Relaxed structures from a DFT study of As on Si's site next to Sn on Si's site in SiO2 (P3221)

They can include metastable forms and reference structures, such as a clean host or a free molecule. Learned potentials proposed many of the starting structures, and made any amorphous part.

A periodic cell (AsO96Si46Sn, charge +1), relaxed in HSE06:
144
Lattice="-12.4556 4.3147 0 -2.4911 -12.9442 0 7.4733 4.3147 10.9336" pbc="T T T"
Si -1.222 -2.097 0.009
Si -11.146 -2.043 0.015
Si -8.664 2.256 0.016
As -13.617 -6.427 0.053
Si -3.751 -6.157 0.083
O -4.672 -10.51 0.64
O -12.079 -6.19 0.638
O -2.238 -6.086 0.631
O -7.191 -6.033 0.69
O -9.742 -1.76 0.743
O -4.772 -1.786 0.713
O -12.242 2.495 0.692
O -7.228 2.489 0.703
O -9.637 -6.913 1.091
O -12.234 -2.516 1.111
O -7.256 -2.525 1.102
O -2.288 -2.532 1.139
O -9.737 1.793 1.123
O -4.71 1.775 1.083
O -2.191 -11.309 1.243
O -4.699 -6.607 1.301
Si -11.028 -6.679 1.835
Si -1.208 -6.55 1.793
Si -3.719 -2.267 1.836
Si -8.659 -2.24 1.839
Si -11.173 2.04 1.812
Si -6.132 2.045 1.807
Si -3.705 -10.931 1.852
Si -6.193 -6.468 1.879
O -11.628 -8.007 2.487
O -6.664 -7.878 2.483
O -1.708 -7.921 2.483
O -9.154 -3.604 2.543
O -4.229 -3.62 2.549
O 0.802 -3.632 2.522
O -1.676 0.654 2.54
O -6.612 0.705 2.561
O -3.536 -9.732 2.896
O -10.961 -5.49 2.894
O -1.097 -5.4 2.918
O 1.401 -1.103 2.919
O -5.986 3.224 2.898
O -6.174 -5.35 3.037
O -8.493 -1.086 2.953
O -3.56 -1.121 2.967
Si -7.554 -8.61 3.609
Si -2.614 -8.614 3.624
Si -10.084 -4.345 3.626
Si -0.122 -4.336 3.639
Si -10.11 4.301 3.626
Si -5.152 -4.289 3.694
Si -7.568 0.02 3.668
Si -2.605 -0.04 3.673
O -3.555 -7.525 4.335
O -11.13 -3.315 4.283
O 1.43 1.133 4.283
O -8.509 -7.546 4.355
O -6.058 -3.176 4.416
O -1.02 -3.244 4.406
O -8.515 1.127 4.367
O -3.505 1.098 4.363
O -1.678 -9.317 4.73
O 0.832 -5.077 4.705
O -4.054 3.656 4.667
O -9.164 -5.026 4.759
O -4.2 -5.012 4.778
O -6.661 -0.662 4.816
O -1.641 -0.721 4.769
O -9.195 3.635 4.764
Si 1.265 -6.462 5.395
Si -3.59 2.314 5.42
Si 1.313 2.264 5.434
Si -8.666 -6.385 5.469
Si -3.697 -6.38 5.464
Si -1.141 -2.068 5.501
Si -6.176 -2.021 5.526
Si -8.633 2.303 5.464
O -9.718 -1.983 6.029
O 2.751 2.509 6.114
O -7.184 2.64 6.089
O -2.167 2.555 6.127
O -7.249 -6.1 6.18
O -2.28 -6.112 6.18
O -4.738 -1.783 6.212
O 0.289 -1.795 6.199
O 0.218 -6.863 6.55
O -4.764 -6.873 6.572
O -2.221 -2.498 6.623
O 0.278 1.791 6.577
O -4.664 1.939 6.552
O -7.24 6.084 6.585
O -7.227 -2.481 6.673
O 2.818 -2.47 6.654
Si -8.744 -2.45 7.219
Si -6.118 2.132 7.187
Si -6.182 -6.597 7.278
Si -1.187 -6.567 7.278
Si -3.65 -2.231 7.308
Si 1.36 -2.236 7.328
Si 3.773 2.01 7.26
Si -1.145 2.073 7.281
O -6.567 0.671 7.716
O -9.186 -3.861 7.857
O 3.264 0.638 7.933
O -1.662 -7.915 8.016
O -4.133 -3.595 8.036
O 0.915 -3.64 7.981
O -1.667 0.716 7.984
O -4.208 5.005 7.994
O 3.591 -5.714 8.447
O -6.002 -5.435 8.396
O -1.009 -5.394 8.372
O -3.545 -1.079 8.429
O 3.855 3.111 8.439
O -6.055 3.175 8.417
O -1.025 3.222 8.407
O 1.438 -1.112 8.486
Sn 4.643 -4.248 9.009
Si 2.348 -8.731 9.071
Si -5.058 -4.356 9.092
Si -0.039 -4.327 9.086
Si -2.583 0.021 9.115
Si 2.333 0.071 9.124
Si -5.123 4.294 9.117
Si -0.124 4.349 9.122
O -6.118 -3.237 9.747
O 1.382 1.221 9.733
O 1.464 -7.57 9.756
O -0.951 -3.206 9.795
O 3.566 -2.948 9.848
O -3.518 1.106 9.844
O -6.081 5.367 9.837
O -1.088 5.468 9.78
O 0.884 -5.047 10.198
O -1.662 -0.706 10.223
O -4.163 3.621 10.222
O 5.787 3.578 10.211
O -4.188 -4.972 10.289
O 0.778 3.7 10.293
O 3.257 -0.452 10.351
O -6.645 -0.629 10.452
Si 1.34 -6.427 10.883
Si -1.116 -2.054 10.905
Si 1.275 2.304 10.93

A periodic cell (AsO96Si46Sn, charge +1), relaxed in DD-r2SCAN (41.7% exact exchange):
144
Lattice="-12.2604 4.2471 0 -2.4521 -12.7414 0 7.3562 4.2471 10.7833" pbc="T T T"
Si -10.966 -1.998 0.014
Si -6.086 -1.957 0
Si -1.19 -2.047 0.009
Si -8.515 2.242 0.018
As -13.387 -6.301 0.053
Si -3.682 -6.041 0.091
O -4.557 -10.347 0.605
O -11.859 -6.088 0.617
O -2.169 -5.985 0.604
O -12.005 2.451 0.65
O -7.036 -5.941 0.654
O -9.547 -1.744 0.693
O -4.652 -1.746 0.674
O -7.071 2.46 0.662
O -9.449 -6.803 1.113
O -12.005 -2.485 1.132
O -7.094 -2.486 1.127
O -4.594 1.739 1.104
O -9.539 1.761 1.146
O -2.117 -11.118 1.246
O -2.209 -2.499 1.157
O -4.587 -6.513 1.317
Si -3.632 -10.788 1.827
Si -10.85 -6.597 1.82
Si -1.182 -6.473 1.776
Si -3.648 -2.253 1.814
Si -8.513 -2.233 1.813
Si -10.985 1.98 1.791
Si -6.025 1.988 1.785
Si -6.083 -6.395 1.857
O -11.47 -7.923 2.426
O -6.575 -7.803 2.417
O -1.707 -7.843 2.419
O -9.029 -3.598 2.469
O -4.187 -3.604 2.478
O 0.771 -3.627 2.45
O -6.54 0.649 2.487
O -1.658 0.589 2.466
O -3.507 -9.629 2.902
O -10.817 -5.447 2.905
O -1.104 -5.361 2.923
O -8.396 -1.112 2.95
O 1.355 -1.133 2.921
O -5.913 3.128 2.904
O -6.096 -5.313 3.031
O -3.524 -1.144 2.968
Si -7.463 -8.475 3.564
Si -2.6 -8.487 3.582
Si -9.951 -4.278 3.581
Si -0.146 -4.269 3.593
Si -5.095 -4.226 3.644
Si -7.482 0.013 3.617
Si -2.583 -0.037 3.623
Si -9.977 4.227 3.582
O -8.408 -7.382 4.25
O -10.975 -3.216 4.189
O -3.465 1.135 4.249
O 1.381 1.142 4.198
O -3.528 -7.38 4.251
O -5.989 -3.094 4.321
O -1.027 -3.143 4.3
O -8.41 1.14 4.278
O -1.667 -9.138 4.705
O 0.794 -4.952 4.693
O -9.042 -4.902 4.739
O -4.148 -4.897 4.747
O -9.069 3.614 4.739
O -4.022 3.649 4.66
O -1.639 -0.661 4.751
O -6.578 -0.619 4.778
Si 1.261 -6.338 5.326
Si -3.519 2.3 5.346
Si -8.519 -6.264 5.394
Si -3.622 -6.26 5.393
Si -6.068 -1.972 5.45
Si -1.109 -2.01 5.426
Si 1.306 2.243 5.366
Si -8.481 2.285 5.394
O -9.519 -1.95 5.914
O -2.086 2.515 6.01
O 2.753 2.462 6.003
O -7.021 2.596 5.968
O -7.087 -6.01 6.058
O -2.188 -6.016 6.054
O -4.619 -1.755 6.09
O 0.333 -1.765 6.08
O -4.636 -6.757 6.53
O 0.269 -6.767 6.502
O 0.317 1.757 6.528
O -4.541 1.884 6.496
O -7.08 5.979 6.53
O -7.073 -2.453 6.612
O -2.14 -2.466 6.566
O 2.824 -2.434 6.605
Si -8.591 -2.434 7.118
Si -6.002 2.068 7.084
Si -6.072 -6.516 7.182
Si -1.151 -6.49 7.179
Si -3.58 -2.228 7.206
Si 1.355 -2.216 7.231
Si -1.117 2.015 7.185
Si 3.732 1.954 7.165
O -6.488 0.626 7.58
O -9.056 -3.835 7.726
O 0.887 -3.614 7.848
O 3.203 0.59 7.805
O -1.667 0.661 7.84
O -4.157 4.882 7.85
O -1.662 -7.835 7.868
O -4.092 -3.592 7.879
O 3.522 -5.653 8.343
O -5.947 -5.387 8.323
O -1.012 -5.349 8.294
O -5.977 3.081 8.326
O -1.04 3.13 8.331
O -3.512 -1.115 8.354
O 1.391 -1.118 8.399
O 3.78 3.027 8.353
Si 2.292 -8.594 8.949
Sn 4.543 -4.18 8.885
Si -5.006 -4.292 8.969
Si -0.059 -4.259 8.966
Si -2.571 0.014 8.99
Si 2.277 0.071 9.005
Si -5.067 4.222 8.99
Si -0.149 4.276 8.998
O 1.415 -7.422 9.592
O -6.023 -3.144 9.594
O -0.963 -3.122 9.631
O 1.342 1.234 9.576
O -1.091 5.415 9.619
O 3.498 -2.866 9.698
O -3.5 1.117 9.671
O -6.011 5.318 9.662
O 0.856 -4.931 10.095
O -1.657 -0.656 10.122
O -4.125 3.599 10.121
O 5.681 3.561 10.107
O -4.141 -4.861 10.178
O 3.187 -0.411 10.243
O 0.747 3.676 10.182
O -6.556 -0.596 10.319
Si 1.332 -6.311 10.737
Si -1.089 -2.002 10.76
